CaZrSb2 (Fd-3m) was studied in r2SCAN, where its mean energy of a set of vacancies equals 2.28 eV.

Sr3Be2ZnSi3 (Cmcm) was studied in r2SCAN, where its mean energy of a set of vacancies equals 1.93 eV.

V3Mn4Al (Im-3m) was studied in r2SCAN, where its mean energy of a set of vacancies equals 2.46 eV.

ScTi3Ni12 (P-6m2) was studied in r2SCAN, where its mean energy of a set of vacancies equals 1.80 eV.

Within r2SCAN, Nb3GaSi5 (P3121) is found to have a mean energy of a set of vacancies of 2.88 eV.

TiMnGe (P-62m) was studied in r2SCAN, where its mean energy of a set of vacancies equals 1.59 eV.

Within r2SCAN, γ-CuBe is found to have a mean energy of a set of vacancies of 1.02 eV.

MnFe5Co6 (Immm) was studied in r2SCAN, where its mean energy of a set of vacancies equals 2.14 eV.

AuBe5-type ZrNi5 (F-43m) was studied in r2SCAN, where its mean energy of a set of vacancies equals 1.98 eV.

Within r2SCAN, BaAu4Zn6 (P-6m2) is found to have a mean energy of a set of vacancies of 0.84 eV.

Ti2CuAl3 (R-3m) was studied in r2SCAN, where its mean energy of a set of vacancies equals 2.00 eV.

Ho2MgRu2Si3 (Cmcm) was studied in r2SCAN, where its mean energy of a set of vacancies equals 1.98 eV.